LaBi3Mn4O12 [Pm]
functional: HSE06
largest sphere-integrated Mn moment magnitude: 3.36 Bohr magnetons

PaPuS4 [P4/mmm, tetragonal]
functional: r2SCAN
Pa atomic magnetic moment μ(Pa): 0.18 Bohr magnetons
Pu atomic magnetic moment μ(Pu): 4.69 Bohr magnetons
S atomic magnetic moment μ(S): -0.05 Bohr magnetons

BaZn2Al4 [Cmmm, orthorhombic]
functional: r2SCAN
number of electrons in occupied 5p states per Ba atom: 6.0
centroid of the occupied Ba 5p PDOS (E_F = 0): -13.45 eV
number of electrons in occupied 3d states per Zn atom: 10
centroid of the occupied Zn 3d PDOS (E_F = 0): -7.55 eV
number of electrons in occupied 3p states per Al atom: 2.4
centroid of the occupied Al 3p PDOS (E_F = 0): -3.58 eV

Ca2FeO4 [Pbam, orthorhombic]
functional: r²SCAN+U
magnetic moment per atom: 0.6 μB/atom

Ba2BiAlO6 [Fm-3m, cubic]
functional: r2SCAN
Pugh's ductility index (B/G): 1.56
speed of sound (longitudinal): 6.01 km s⁻¹
transverse elastic wave velocity v_t: 3.53 km s⁻¹
Debye velocity: 3.91 km s⁻¹
Θ_D: 490 K
κ_ph,min: 1.3 W/m-K

CsNiUS3 [Cmcm, orthorhombic]
functional: r²SCAN+rVV10
Ni atomic magnetic moment μ(Ni): -0.70 Bohr magnetons
U atomic magnetic moment μ(U): 1.70 Bohr magnetons

Rb4ZnH6 [Cm, monoclinic]
functional: r2SCAN
mean Bader effective charge Q_B of Rb: 0.80 e
mean Bader effective charge Q_B of Zn: 0.59 e
mean Bader effective charge Q_B of H: -0.63 e

Ca2Ag4F9 [C2/c, monoclinic]
functional: r2SCAN
product of resistivity and electron mean free path along the least favourable axis: 327 ×10⁻¹⁶ Ω m²
spin polarization of the current: -100 %